gaseous Fe(allyl) (name: (allyl)iron) was studied in ωB97M-V//ωB97X-D3(BJ) (remark: not checked against measurements; a ground state's spin is unsure), where its vertical ionization energy equals 6.52 eV, its vertical electron affinity equals 0.84 eV and its adiabatic electron affinity equals 0.91 eV.
gaseous TaCl3(OMe) (name: trichloro(methoxo)tantalum) was studied in B2GP-PLYP-D3(BJ)//ωB97X-D3(BJ) (remark: not checked against measurements), where its vertical ionization energy equals 7.08 eV, its adiabatic ionization energy equals 6.27 eV, its vertical electron affinity equals 0.68 eV, its adiabatic electron affinity equals 1.49 eV and its anion vertical detachment energy equals 2.25 eV.
gaseous Ta(SH)4 (name: tetrakis(sulfanyl)tantalum) was studied in PBE0-D3(BJ)//ωB97X-D3(BJ) (remark: not checked against measurements), where its vertical ionization energy equals 7.34 eV, its adiabatic ionization energy equals 6.86 eV and its vertical electron affinity equals 1.24 eV.
Within B2GP-PLYP-D3(BJ)//ωB97X-D3(BJ), gaseous InH2(hmds) (name: (bis(trimethylsilyl)amido)dihydridoindium) (remark: not checked against measurements) is found to have a vertical ionization energy of 8.34 eV, an adiabatic ionization energy of 7.75 eV, an adiabatic electron affinity of 0.81 eV and an anion vertical detachment energy of 1.81 eV.
gaseous Rh(C5Me5)(CO) (name: carbonyl(pentamethylcyclopentadienyl)rhodium) was studied in B2GP-PLYP-D3(BJ)//ωB97X-D3(BJ) (remark: not checked against measurements; a ground state's spin is unsure), where its vertical ionization energy equals 6.21 eV, its adiabatic ionization energy equals 6.06 eV, its vertical electron affinity equals 1.00 eV and its adiabatic electron affinity equals 1.32 eV.
gaseous InMe2(OSiH3) (name: dimethyl(siloxo)indium) was studied in r²SCAN-D4//ωB97X-D3(BJ) (remark: not checked against measurements), where its vertical ionization energy equals 9.07 eV, its adiabatic ionization energy equals 8.52 eV, its adiabatic electron affinity equals 0.89 eV and its anion vertical detachment energy equals 1.76 eV.
Within ωB97M-V//ωB97X-D3(BJ), gaseous GeH2(NH3) (name: amminedihydridogermanium) (remark: not checked against measurements) is found to have a vertical ionization energy of 7.91 eV, an adiabatic ionization energy of 7.35 eV, an adiabatic electron affinity (the anion is in loosely held pieces) of 0.36 eV and an anion vertical detachment energy (the anion is in loosely held pieces) of 1.24 eV.
Within B2GP-PLYP-D3(BJ)//ωB97X-D3(BJ), gaseous WO2S (name: dioxosulfidotungsten) (remark: not checked against measurements) is found to have a vertical ionization energy of 9.88 eV, an adiabatic ionization energy of 9.55 eV, a vertical electron affinity of 3.14 eV, an adiabatic electron affinity of 3.39 eV and an anion vertical detachment energy of 3.94 eV.
gaseous Mg(CF3)2 (name: bis(trifluoromethyl)magnesium) was studied in r²SCAN-D4//ωB97X-D3(BJ) (remark: not checked against measurements), where its vertical ionization energy equals 9.78 eV, its adiabatic ionization energy (the cation is rearranged) equals 9.09 eV, its vertical electron affinity equals 0.47 eV, its adiabatic electron affinity equals 1.51 eV and its anion vertical detachment energy equals 2.15 eV.
Within B2GP-PLYP-D3(BJ)//ωB97X-D3(BJ), gaseous GeOI (name: iodooxogermanium) (remark: not checked against measurements) is found to have a vertical ionization energy of 9.85 eV, an adiabatic ionization energy (the cation is rearranged) of 8.07 eV and an adiabatic electron affinity of 3.66 eV.
gaseous [LiBr]2 (name: lithium bromide dimer) was studied in r²SCAN-D4//ωB97X-D3(BJ) (remark: not checked against measurements), where its vertical ionization energy equals 9.44 eV, its adiabatic ionization energy equals 8.70 eV, its vertical electron affinity equals 0.21 eV, its adiabatic electron affinity (the anion is rearranged) equals 0.27 eV and its anion vertical detachment energy (the anion is rearranged) equals 1.48 eV.
gaseous SiH3(OAc) (name: (acetato)silane) was studied in CCSD(T)//ωB97X-D3(BJ) (remark: not checked against measurements), where its vertical ionization energy equals 10.81 eV and its adiabatic ionization energy (the cation is in loosely held pieces) equals 9.95 eV.
Within r²SCAN-D4//ωB97X-D3(BJ), gaseous SiF3(Me-amd) (name: (N,N'-dimethylacetamidinato)trifluorosilane) (remark: not checked against measurements) is found to have a vertical ionization energy of 8.60 eV and an adiabatic ionization energy of 8.24 eV.
gaseous O2 (name: oxygen) was studied in r²SCAN-D4//ωB97X-D3(BJ) (remark: not checked against measurements), where its vertical ionization energy equals 12.79 eV and its anion vertical detachment energy equals 0.60 eV.
gaseous HfF4(C2H4) (name: (ethylene)tetrafluorohafnium) was studied in B2GP-PLYP-D3(BJ)//ωB97X-D3(BJ) (remark: not checked against measurements), where its vertical ionization energy equals 11.76 eV, its adiabatic ionization energy (the cation is in loosely held pieces) equals 10.24 eV, its adiabatic electron affinity equals 1.16 eV and its anion vertical detachment energy equals 2.66 eV.
gaseous WCl (name: tungsten monochloride) was studied in r²SCAN-D4//ωB97X-D3(BJ) (remark: not checked against measurements; includes a large, rough spin-orbit shift), where its vertical ionization energy equals 8.16 eV, its adiabatic ionization energy equals 7.98 eV, its vertical electron affinity equals 1.26 eV, its adiabatic electron affinity equals 1.28 eV and its anion vertical detachment energy equals 1.36 eV.